Calculated properties

Within r2SCAN, MgAl2GeN4 (space group I-42m) is found to have a Hill-averaged shear modulus G_H of 109.9 GPa, a Young's modulus (Voigt–Reuss–Hill average) of 276.4 GPa, an elastic stiffness constant C11 of 280.8 GPa, an elastic stiffness constant C12 of 135.8 GPa and an elastic stiffness constant C13 of 155.7 GPa. ordered ScSb0.2As0.8 (space group Immm) was studied in vdW-DF3-opt1, where its heat of formation equals -1.34 eV atom⁻¹. Within HSE06, TaMoAu (space group Cmmm) is found to have a calculated bandgap energy of 0.00 eV. Within SevenNet-l3i5 (machine-learned potential), NaAgF6 (space group R-3) is found to have a lowest zone-center optical phonon frequency (negative if imaginary) of 80.82 1/cm. Within PBEsol, AlB3P2Sb2 (space group Cmm2) is found to have a transverse acoustic velocity v_T in polycrystalline form of 3.870 km s⁻¹ and a θ_D^el of 499.0 K. Ti4N3 (space group Cmmm) was studied in PBEsol, where its heat of formation equals -1.76 eV atom⁻¹. GaAl2N3 (space group P31m) was studied in PET-MAD-S 1.6 (machine-learned potential), where its volume per atom equals 10.7 Å^3/atom. TiZrS3Se (space group Cm) was studied in rVV10, where its volume per atom equals 22.1 Å^3/atom. Mo6N (space group P-31m) was studied in PET-MAD-S 1.6 (machine-learned potential) (remark: without LO-TO splitting), where its highest Γ-point phonon frequency equals 571 1/cm. CuNi2Co (space group P4/mmm) was studied in PET-OMat-S (machine-learned potential) (remark: doubtful: the cell and its end members may not have kept one structure), where its alloy formation enthalpy from the Pm-3m parent compounds Ni3Co and Cu3Co equals 26.00 meV per atom. LiScNiGe (space group F-43m) was studied in rVV10, where its elastic stiffness constant C44 equals 81.68 GPa, its isotropic Poisson ratio (VRH) equals 0.236, its polycrystalline P-wave velocity equals 5.801 km s⁻¹, its transverse acoustic velocity v_T in polycrystalline form equals 3.409 km s⁻¹ and its θ_D^el equals 465.9 K. ScY2AlN4 (space group I-4) was studied in r2SCAN, where its heat of formation equals -1.65 eV atom⁻¹. Cs3NaMoWO8 (space group P3m1) (+1% biaxial strain in the (0001) plane) was studied in optB88-vdW, where its calculated bandgap energy equals 4.65 eV. MgHgTh2N4 (space group Pmm2) was studied in HSE06, where its K_0 equals 100 GPa. Within LAK, PtAu (space group Pm-3m) is found to have a volume per atom of 17.6 Å^3/atom. BaZnGe (space group P-6m2) was studied in PBEsol, where its average DOS within approximately ±0.2 eV of the Fermi level equals 0.542 states/eV per atom, its ⟨v_F⟩ equals 2.029 10⁵ m/s, its Hill-averaged shear modulus G_H equals 30.98 GPa, its Young's modulus (Voigt–Reuss–Hill average) equals 75.91 GPa, its elastic stiffness constant C11 equals 98.69 GPa and its elastic stiffness constant C12 equals 31.10 GPa.